In3Ga3As4Bi2 [No. 156] by DFT (PBEsol) (remark: without LO-TO splitting) => highest zone-center phonon 238 cm⁻¹
KRbRuSe2Cl4 [I-4m2] by MACE-MPA-0 (machine-learned potential) (remark: doubtful: it relaxed to a cell whose proportions differ from the given one's by over 8%) => volume 30 Å³ per atom
Cu2ZnGeS3Te [Cm] by HSE06 hybrid DFT => calculated smallest direct gap 1.216 eV
Li2AgAsS4 [No. 121] by HISS+SOC => calculated smallest direct gap 3.472 eV
ZnNiPtTi [No. 119], uniaxial strain ∥ [100]: -2.25% by MGGAC (remark: doubtful: the average over energy may be far from the value at the Fermi level itself, and can even change the other way) => density of states within about 0.2 eV of the Fermi level 0.496 states/eV per atom
TaSnVS6 [No. 156] by PBEsol+SOC => magnetic moment 0.1 μB per atom
MgSe [No. 136], under biaxial strain of +1.6% in the (100) plane, other dimensions fixed by GW (G0W0 from HSE06) => calculated smallest direct gap 4.410 eV; vs experiment: unstrained MgSe (zinc blende, F-43m): band gap = 4.05 eV (300 K)
Cu2Sb [No. 194] by DFT (PBEsol) => formation energy 0.2 eV per atom; vs experiment: Cu2Sb (P4/nmm): formation enthalpy = -2.74 kcal/mol (298 K)
AlScO3 [No. 11] by DFT (PBEsol) (remark: doubtful) => hole mass (harmonic mean over directions) 2.296 m_e
AgSbF6 [No. 148], under an applied pressure of 3 GPa by HSE06 hybrid DFT => calculated band gap 4.0 eV
Cu2Ni3Ge [No. 65] by r2SCAN meta-GGA => lowest optical phonon at the zone centre (negative if imaginary) 133.8 cm⁻¹
Ag2BeSiSe4 [No. 82] by DFT-LDA => hole mass (harmonic mean over directions) 0.319 m_e
Ga4ScN5 [No. 87] by HSE06 hybrid DFT => formation energy -0.5 eV per atom
CoFeS2 [No. 115], in the MnCoS2 lattice by LAK => density of states within about 0.2 eV of the Fermi level 0.370 states/eV per atom, mean Fermi velocity 4.243 10⁵ m/s
PtNiGeSi [Pmn21] by optB86b-vdW => density of states within about 0.2 eV of the Fermi level 0.301 states/eV per atom
NiSiP [F-43m] by PBEsol+DMFT => largest lasting moment of a d shell in the paramagnet 0.044 μB, largest instantaneous moment of a d shell 0.989 μB, mass enhancement of the quasiparticles 1.073